{"compound": "Ga7P3As4", "space_group": "R3m", "method": "PET-MAD-S 1.6 (machine-learned potential)", "formation energy [eV/atom]": -0.5}
{"compound": "monoclinic Hf5S5Se3Te2", "space_group": "Cm, #8", "method": "HSE06+D3", "theoretical band gap [eV]": 0.6}